Computed values

r²SCAN gives an antimony atom occupying a zirconium lattice site in Ba2ZrTiO6 (Fm-3m, No. 225) (1 in 4) (remark: doubtful) a net spin magnetization integrated over the cell of 0.408 μ_B and a maximum site-projected spin moment of 0.112 μ_B.
revPBE gives a chlorine atom occupying a sulfur lattice site (site 2 of 5) in a sheet of ordered Hf0.4Zr0.6S2 (1 in 20) (remark: doubtful) a net spin magnetization integrated over the cell of 0.324 μ_B and a maximum site-projected spin moment of 0.054 μ_B.
PBEsol gives a germanium atom occupying a bismuth lattice site (site 2 of 2) in NiBi2TiS6 (R3, No. 146) (1 in 8) (remark: not the ground state) a net spin magnetization integrated over the cell of 7.03 μ_B and a maximum site-projected spin moment of 1.077 μ_B.
PBE predicts that a tellurium atom occupying an arsenic lattice site (site 4 of 5) in Ga5AlPAs5 (P3m1, No. 156) (20% Te) (remark: doubtful) has a net spin magnetization integrated over the cell of 0.183 μ_B and a maximum site-projected spin moment of 0.032 μ_B.
PBE predicts that a neutral silicon vacancy defect in HfGeSi4N8 (I-4, No. 82) (28-atom cell) has a net spin magnetization integrated over the cell of 4 μ_B and a maximum site-projected spin moment of 0.858 μ_B.
PBE gives a bromine atom occupying a selenium lattice site in Mg4SSeTe2 (Pm, No. 6) (1 in 4) (remark: doubtful: the moment doesn't fit the electron count, so bands are partly filled on this k-mesh) a net spin magnetization integrated over the cell of 0.831 μ_B and a maximum site-projected spin moment of 0.071 μ_B.
optB88-vdW predicts that a neutral manganese vacancy defect in LiMn2InTe4 (I-42m, No. 121) (32-atom cell) has a net spin magnetization integrated over the cell of 3 μ_B and a maximum site-projected spin moment of 4.442 μ_B.
B3LYP gives a cadmium atom occupying an indium lattice site in InGa3Se3S (P3m1, No. 156) (under +2% of biaxial strain in the (0001) plane (on the ordered crystal's own axes), 1 in 4) (remark: doubtful) a net spin magnetization integrated over the cell of 0.500 μ_B and a maximum site-projected spin moment of 0.043 μ_B.
RPBE predicts that F substituting for O (site 2 of 2) in GeSiO4 (C2221) (1 in 16) has a net spin magnetization integrated over the cell of 1 μ_B and a maximum site-projected spin moment of 0.238 μ_B.
PBE gives a neutral nitrogen vacancy defect (site 8 of 16) in ordered Si2.25Ge0.75N4 (P1, No. 1) (28-atom cell) a net spin magnetization integrated over the cell of 1 μ_B and a maximum site-projected spin moment of 0.162 μ_B.
PBEsol gives a neutral scandium vacancy defect in Sc2InN3 (I4/mmm, No. 139) (30-atom cell) (remark: doubtful: the moment doesn't fit the electron count, so bands are partly filled on this k-mesh) a net spin magnetization integrated over the cell of 1.683 μ_B and a maximum site-projected spin moment of 0.175 μ_B.
PBE predicts that N substituting for O (next to 4 Zn) in MgZn2O3 (P21) (1 in 12) (remark: doubtful: the moment doesn't fit the electron count, so bands are partly filled on this k-mesh) has a net spin magnetization integrated over the cell of 0.875 μ_B and a maximum site-projected spin moment of 0.310 μ_B.
mBJ gives a bismuth atom occupying a germanium lattice site in phenacite-type germanium nitride (1 in 12) (remark: doubtful) a net spin magnetization integrated over the cell of 1 μ_B.
r²SCAN gives a cadmium atom occupying an indium lattice site in corundum-type indium oxide (25% Cd) a net spin magnetization integrated over the cell of 1 μ_B and a maximum site-projected spin moment of 0.161 μ_B.
PBEsol gives an indium atom occupying a titanium lattice site in Mg2TiSiO6 (R3, No. 146) (1 in 4) a net spin magnetization integrated over the cell of 0.999 μ_B and a maximum site-projected spin moment of 0.109 μ_B.
PBE predicts that a neutral boron vacancy defect in K3B2Nb3O12 (P-62m, No. 189) (40-atom cell) (remark: doubtful: the moment doesn't fit the electron count, so bands are partly filled on this k-mesh) has a net spin magnetization integrated over the cell of 1.222 μ_B and a maximum site-projected spin moment of 0.072 μ_B.